## hexagonal Bi2Cu2Al2S3Cl8 [P63/m]
r2SCAN+rVV10 results
first-neighbor distance r(Al–Cl): 2.10 Å
first-neighbor distance r(Cu–S): 2.25 Å
first-neighbor distance r(Bi–S): 2.68 Å

## triclinic Li2PbNpCl8 [P-1]
r2SCAN+U results
first-neighbor distance r(Li–Cl): 2.34 Å
first-neighbor distance r(Np–Cl): 2.58 Å
first-neighbor distance r(Pb–Cl): 2.83 Å